{"formula": "antiperovskite Sr₃PN", "sg": "Pm-3m, cubic", "case": "free holes", "xc": "HSE06 + SOC", "Seebeck coefficient at 300 K (doping 1e+18 per cm³) [μV/K]": 483, "Seebeck coefficient at 300 K (doping 1e+19 per cm³) [μV/K]": 289, "Seebeck coefficient at 300 K (doping 1e+20 per cm³) [μV/K]": 120, "Seebeck coefficient at 300 K (doping 1e+21 per cm³) [μV/K]": 36}
{"formula": "CdBeO2", "sg": "Pna21", "case": "at 300 K", "xc": "r2SCAN", "frequency below which heat is carried in 100 nm grains (50%) [cm-1]": 78, "frequency below which heat is carried in 100 nm grains (90%) [cm-1]": 392}
{"formula": "Ag1 P15", "sg": "P-1, triclinic", "case": "calculated at 300 K", "xc": "r²SCAN+rVV10", "median free path (heat carriers) [nm]": 19, "median speed (heat carriers) [km/s]": 2.7, "median lifetime (heat carriers) [ps]": 6.2}
{"formula": "Co1 K6 Se4", "sg": "P6₃mc, hexagonal", "xc": "HSE06", "electronic permittivity": 3.59, "refractive index": 1.89, "birefringence": 0.022, "reflectance below the gap": 0.095, "electronic polarisability [Å³ per formula unit]": 38.2}
{"formula": "OsSi2", "sg": "C2/m", "case": "electrons", "xc": "HSE06 + SOC", "Seebeck coefficient at 300 K (doping 1e+18 per cm³) [μV/K]": -304, "Seebeck coefficient at 300 K (doping 1e+19 per cm³) [μV/K]": -308, "Seebeck coefficient at 300 K (doping 1e+20 per cm³) [μV/K]": -131, "Seebeck coefficient at 300 K (doping 1e+21 per cm³) [μV/K]": -32}
{"formula": "K3Tb(PO4)2", "sg": "P21/m", "case": "at 600 K", "xc": "r2SCAN", "lattice thermal conductivity [W/(m K)]": 0.89, "isotopically pure lattice thermal conductivity [W/(m K)]": 0.89, "lattice thermal conductivity in 100 nm grains [W/(m K)]": 0.85, "lattice thermal diffusivity [mm²/s]": 0.33, "isochoric heat capacity [MJ/(m³ K)]": 2.66, "heat capacity weighted anharmonic linewidth percent of frequency": 7.8}
{"formula": "BaAs2O6", "sg": "C2/c", "case": "holes", "xc": "r²SCAN + SOC", "Seebeck coefficient at 900 K (doping 1e+18 per cm³) [μV/K]": 764, "Seebeck coefficient at 900 K (doping 1e+19 per cm³) [μV/K]": 565, "Seebeck coefficient at 900 K (doping 1e+20 per cm³) [μV/K]": 367, "Seebeck coefficient at 900 K (doping 1e+21 per cm³) [μV/K]": 168}
{"formula": "Al2 Ca1 P2", "sg": "P6₃/mmc, hexagonal", "case": "calculated at 600 K", "xc": "r2SCAN", "lattice thermal conductivity within one 100 nm grain (a) [W/(m K)]": 6.5, "lattice thermal conductivity within one 100 nm grain (b) [W/(m K)]": 6.5, "lattice thermal conductivity within one 100 nm grain (c) [W/(m K)]": 4.2}